First-principles data

1. breakdown of CCCHCCC already adsorbed on molybdenum (321) into CHCCC* and C2*: harmonic transition-state theory on r²SCAN+rVV10//rev-vdW-DF2 (remark: the same calculation in rev-vdW-DF2 missed its lab check on barriers) log10 of the rate constant of the forward reaction in s⁻¹ at 200 °C 6.9, log10 of the rate constant of the forward reaction in s⁻¹ at 300 °C 8.0, log10 of the rate constant of the forward reaction in s⁻¹ at 400 °C 8.8, log10(k_rev/s⁻¹) at 300 °C, per site at unit coverages 0.7
2. elementary step CH₃CHC(C)O* + * → CH₂CHC(C)O* + H* on Ru(10-15): harmonic transition-state theory on r²SCAN+rVV10//rev-vdW-DF2 (remark: the same calculation in rev-vdW-DF2 missed its lab check on barriers) log10 of the rate constant of the forward reaction in s⁻¹ at 200 °C 9.6, log10 of the rate constant of the forward reaction in s⁻¹ at 300 °C 10.1, log10 of the rate constant of the forward reaction in s⁻¹ at 400 °C 10.5, log10(k_rev/s⁻¹) at 300 °C, per site at unit coverages 6.4
3. dissociation step *CCHCHCCHC → *CCHCHC + *CHC on I/Rh(111) with 3.0 I atoms per nm² already on the surface, A = 1.01 nm²: harmonic transition-state theory on optB88-vdW//rev-vdW-DF2 (remark: the same calculation in rev-vdW-DF2 missed its lab check on clean surfaces' barriers) log10 of the rate constant of the forward reaction in s⁻¹ at 200 °C -3.8, log10 of the rate constant of the forward reaction in s⁻¹ at 300 °C -0.8, log10 of the rate constant of the forward reaction in s⁻¹ at 400 °C 1.3, log10(k_rev/s⁻¹) at 300 °C, per site at unit coverages 0.8